{"formula": "Ir5Pt", "sg": "Cmmm, No. 65", "case": "+2% biaxial strain in the (001) plane", "xc": "DFT-r2SCAN", "average DOS within approximately ±0.2 eV of the Fermi level [states/eV per atom]": 0.998, "total energy per atom referenced to zero strain [meV atom⁻¹]": 20.52, "mean biaxial stress (tension positive) [GPa]": 10.99}
{"formula": "LuZr2N3", "sg": "P-3m1, No. 164", "xc": "DFT-PBEsol", "average DOS within approximately ±0.2 eV of the Fermi level [states/eV per atom]": 0.255, "Voigt–Reuss–Hill shear modulus [GPa]": 165.2, "Hill-averaged Young's modulus [GPa]": 403.6, "C11 [GPa]": 451.1, "C12 [GPa]": 124.7, "C13 [GPa]": 146.3}
{"formula": "MgTaN2", "sg": "I41/amd", "xc": "LDA (VWN)", "average DOS within approximately ±0.2 eV of the Fermi level [states/eV per atom]": 0.217}
{"formula": "LaRu2SiP", "sg": "I4mm, No. 107", "xc": "DFT-PBEsol", "average DOS within approximately ±0.2 eV of the Fermi level [states/eV per atom]": 0.442, "orientationally averaged unscreened plasma frequency [eV]": 4.129, "intraband plasma frequency ωp (E ∥ ab) [eV]": 3.289, "Drude ħω_p (c-axis component) [eV]": 5.431, "bulk resistivity × MFP, directional mean [10⁻¹⁶ Ω m²]": 15.12, "in-plane ρλ product [10⁻¹⁶ Ω m²]": 22.62}
{"formula": "Ta5Rh", "sg": "P4/mmm", "case": "+1% biaxial strain in the (001) plane", "xc": "DFT-r2SCAN", "average DOS within approximately ±0.2 eV of the Fermi level [states/eV per atom]": 0.787, "total energy per atom referenced to zero strain [meV atom⁻¹]": 3.408, "mean biaxial stress (tension positive) [GPa]": 3.144}
{"formula": "V3Ni2", "sg": "I4/mmm, No. 139", "xc": "DFT-HSE06", "average DOS within approximately ±0.2 eV of the Fermi level [states/eV per atom]": 0.630}
{"formula": "WHf2S2Se4", "sg": "C2", "xc": "DFT-r2SCAN", "average DOS within approximately ±0.2 eV of the Fermi level [states/eV per atom]": 0.615}
{"formula": "Zr2TaSiC4", "sg": "P3m1", "case": "+3% biaxial strain in the (11-20) plane, other dimensions held", "xc": "AM05", "average DOS within approximately ±0.2 eV of the Fermi level [states/eV per atom]": 0.424}
{"formula": "CdZnGaAl2", "sg": "I4mm, No. 107", "xc": "SCAN", "average DOS within approximately ±0.2 eV of the Fermi level [states/eV per atom]": 0.228}
{"formula": "ordered PdIn0.5Al0.5", "sg": "P6_3/mmc, No. 194", "xc": "DFT (LDA)", "average DOS within approximately ±0.2 eV of the Fermi level [states/eV per atom]": 0.308, "total-energy difference E − E_P4/mmm [meV atom⁻¹]": 44.59}
{"formula": "V2NiPd5", "sg": "I4/mmm, No. 139", "xc": "vdW-DF2", "average DOS within approximately ±0.2 eV of the Fermi level [states/eV per atom]": 1.350, "spin polarization around the Fermi energy [%]": 87.05, "largest local magnetic moment (spin contribution) [Bohr magnetons]": 1.470}
{"formula": "tantalum carbide (TaC)", "sg": "Cmcm, No. 63", "xc": "AM05", "average DOS within approximately ±0.2 eV of the Fermi level [states/eV per atom]": 0.272, "mean carrier speed at the Fermi energy [10⁵ m/s]": 7.087}
{"formula": "HfV2O", "sg": "Cmmm, No. 65", "xc": "DFT-HSE06", "remark": "doubtful: it relaxed to a cell whose proportions differ from the given one's by over 8%", "average DOS within approximately ±0.2 eV of the Fermi level [states/eV per atom]": 0.391, "spin polarization around the Fermi energy [%]": 10.02, "largest local magnetic moment (spin contribution) [Bohr magnetons]": 0.581}
{"formula": "Gd2BiO2", "sg": "I4/mmm, No. 139", "xc": "DFT-r2SCAN", "average DOS within approximately ±0.2 eV of the Fermi level [states/eV per atom]": 0.127, "spin polarization around the Fermi energy [%]": -3.21, "largest local magnetic moment (spin contribution) [Bohr magnetons]": 6.914}
{"formula": "Sr2NiAl2Ga", "sg": "P-6m2, No. 187", "xc": "DFT-r2SCAN", "average DOS within approximately ±0.2 eV of the Fermi level [states/eV per atom]": 0.693}
{"formula": "La2PtGa3", "sg": "Imm2, No. 44", "xc": "HISS", "average DOS within approximately ±0.2 eV of the Fermi level [states/eV per atom]": 0.523}
{"formula": "NiSn", "sg": "P6_3/mmc, No. 194", "xc": "DFT-r2SCAN", "average DOS within approximately ±0.2 eV of the Fermi level [states/eV per atom]": 0.490, "mean carrier speed at the Fermi energy [10⁵ m/s]": 7.426}
{"formula": "alpha-Zr", "sg": "P63/mmc", "case": "+1.5% shear strain between [11-20] and [0001]", "xc": "optB88-vdW", "average DOS within approximately ±0.2 eV of the Fermi level [states/eV per atom]": 1.139, "mean carrier speed at the Fermi energy [10⁵ m/s]": 2.843, "orientationally averaged unscreened plasma frequency [eV]": 3.953, "bulk resistivity × MFP, directional mean [10⁻¹⁶ Ω m²]": 13.86}
{"formula": "SrZnAg", "sg": "P-6m2", "xc": "optB88-vdW", "average DOS within approximately ±0.2 eV of the Fermi level [states/eV per atom]": 0.604, "mean carrier speed at the Fermi energy [10⁵ m/s]": 6.032}
{"formula": "ScMgAl", "sg": "Imma, No. 74", "xc": "HISS", "average DOS within approximately ±0.2 eV of the Fermi level [states/eV per atom]": 0.579, "Voigt–Reuss–Hill shear modulus [GPa]": 50.10, "Hill-averaged Young's modulus [GPa]": 121.0, "Hill-averaged Poisson ratio": 0.208, "polycrystalline longitudinal elastic wave velocity vl [km s⁻¹]": 7.201, "polycrystalline transverse sound velocity [km s⁻¹]": 4.373}
{"formula": "InBSb2", "sg": "P-4m2, No. 115", "case": "-2% uniaxial strain along [100]", "xc": "r2SCAN+D4", "average DOS within approximately ±0.2 eV of the Fermi level [states/eV per atom]": 0.092, "total energy per atom referenced to zero strain [meV atom⁻¹]": 2.857, "tension-positive uniaxial stress [GPa]": -1.677}
{"formula": "CuSe", "sg": "Pmmn", "case": "on the lattice of CuTe", "xc": "HSE06+D3(BJ)", "average DOS within approximately ±0.2 eV of the Fermi level [states/eV per atom]": 0.427}
{"formula": "Ir2CdAl", "sg": "P4/mmm", "case": "on the lattice of Ir2ZnAl", "xc": "PBEsol+SOC", "average DOS within approximately ±0.2 eV of the Fermi level [states/eV per atom]": 0.323}
{"formula": "SrCaPtAl", "sg": "R3m, No. 160", "xc": "DFT-r2SCAN", "average DOS within approximately ±0.2 eV of the Fermi level [states/eV per atom]": 0.718, "mean carrier speed at the Fermi energy [10⁵ m/s]": 4.634, "orientationally averaged unscreened plasma frequency [eV]": 4.109, "intraband plasma frequency ωp (E ∥ ab) [eV]": 4.420, "Drude ħω_p (c-axis component) [eV]": 3.401, "bulk resistivity × MFP, directional mean [10⁻¹⁶ Ω m²]": 16.86}